Computed values

formula  space group  case  functional  result
Zr13Zn2  P-1  -  r2SCAN  45 component of the elastic stiffness tensor in Voigt notation 9.2 GPa; 46 component of the elastic stiffness tensor in Voigt notation 8.8 GPa; 56 component of the elastic stiffness tensor in Voigt notation 4.2 GPa
CmTaO4  P2/c, monoclinic  -  r2SCAN  V_zz at the Ta nucleus -27.8 ×10²¹ V/m²; (V_xx − V_yy)/V_zz at the Ta site 0.26; unsigned quadrupole coupling constant (QCC) of Ta 2134 MHz; highest-frequency Ta NQR line 454 MHz
Fe4Pd15Te  P4/mmm, tetragonal  -  r2SCAN  formation energy from the elements -0.16 eV/atom
Ba2AsSe5  Cm, monoclinic  -  r2SCAN+rVV10  theoretical band gap 0.00 eV
Rb3Y3PtO8  R-3m  -  r2SCAN  cohesive energy including spin-orbit coupling 5.34 eV/atom
Co2ZnGa  I4/mmm  -  r2SCAN  11 component of the elastic stiffness tensor in Voigt notation 272 GPa; 12 component of the elastic stiffness tensor in Voigt notation 37.8 GPa; 13 component of the elastic stiffness tensor in Voigt notation 117 GPa; 33 component of the elastic stiffness tensor in Voigt notation 194 GPa; 44 component of the elastic stiffness tensor in Voigt notation 134 GPa; 66 component of the elastic stiffness tensor in Voigt notation 63.6 GPa
FeIr2Zn  C2/m, monoclinic  -  r2SCAN  μ_0M 0.81 T; spin polarisation P(E_F) -34 %
Sc3Mg2Pd4  P-3m1  -  r2SCAN  product of resistivity and electron mean free path along the least favourable axis 16.0 ×10⁻¹⁶ Ω m²
C9H6F3NOS  P2_1, monoclinic  -  r2SCAN+rVV10  modulus of elasticity in shear 5.2 GPa; Young's modulus 13.5 GPa; Poisson coefficient 0.30; calculated density 1.70 g/cm³; hydrostatic bulk modulus 11.2 GPa; universal anisotropy index (5G_V/G_R + K_V/K_R − 6) 2.4
Ca3SnTe4  P4/mmm  119Sn Mössbauer spectrum  r2SCAN+rVV10  isomer shift at Sn nuclei (CaSnO3 or SnO2 standard) 3.65 mm/s; ΔE_Q(Sn) -0.43 mm/s; V_zz at the Sn nucleus 5.15 ×10²¹ V/m²; (V_xx − V_yy)/V_zz at the Sn site 0.00
NaCa2PuF8  I4/mmm, tetragonal  -  r2SCAN shifted to the HSE06 gap  n_o(589 nm) 1.49; RI at 589 nm (along c) 1.50
Pd2Au5Zn5  C2/m  -  r2SCAN  average imaginary part of the interband relative permittivity (800–2500 nm) 42
K2ZrAs2O6  P-3m1  -  r2SCAN  E_above_hull 21 meV per atom; cohesive energy E_c 4.96 eV/atom; calculated density 3.54 g/cm³
Rh2InGa  P4/mmm  -  r2SCAN  11 component of the elastic stiffness tensor in Voigt notation 308 GPa; 12 component of the elastic stiffness tensor in Voigt notation 103 GPa; 13 component of the elastic stiffness tensor in Voigt notation 157 GPa; 33 component of the elastic stiffness tensor in Voigt notation 242 GPa; 44 component of the elastic stiffness tensor in Voigt notation 84.8 GPa; 66 component of the elastic stiffness tensor in Voigt notation 72.5 GPa
La8RhGa2  C2/m, monoclinic  -  r2SCAN  11 component of the elastic stiffness tensor in Voigt notation 40.9 GPa; 12 component of the elastic stiffness tensor in Voigt notation 36.7 GPa; 13 component of the elastic stiffness tensor in Voigt notation 25.5 GPa; 22 component of the elastic stiffness tensor in Voigt notation 63.6 GPa; 23 component of the elastic stiffness tensor in Voigt notation 39.6 GPa; 33 component of the elastic stiffness tensor in Voigt notation 54.9 GPa
LiGaH4 (lithium tetrahydridogallate)  Cmcm, orthorhombic  -  HSE06  theoretical minimum direct energy gap 6.30 eV; theoretical band gap with SOC 5.67 eV
LaYCo10  Pmmm, orthorhombic  -  r2SCAN  product of resistivity and electron mean free path along the least favourable axis 28.7 ×10⁻¹⁶ Ω m²; degree of spin polarization of the current 58 %
BaMgIr  P4/nmm, tetragonal  -  r2SCAN  ⟨q_Bader⟩(Ba) 1.06 e; ⟨q_Bader⟩(Mg) 1.51 e; ⟨q_Bader⟩(Ir) -2.56 e
AgNi(CO3)2  C2/c, monoclinic  -  r2SCAN+U  bulk modulus K 107 GPa
ScPt4  Imma, orthorhombic  -  r2SCAN  reflectance at 450 nm 57 %; reflectance at 550 nm 59 %; reflectance at 633 nm 63 %; reflectance at 650 nm 64 %
K6FeS4  P6_3mc, hexagonal  -  r2SCAN+rVV10  volume 28.3 Å^3/atom
Sm2OSeF2  P63/m  -  r2SCAN  splitting of the top two valence bands 0.00 eV
Na4PdGeO6  C2, monoclinic  -  r2SCAN  electron effective mass along the b axis 3.4 m_e; electron m* at 5° relative to the c axis 3.9 m_e; m_n* at 5° to the bc-plane normal 5.3 m_e
Ti6RhAs2  P-62m, hexagonal  -  r2SCAN  CIE 1976 lightness 79; CIELAB a* 3; color parameter b* 6; metric chroma C*_ab 7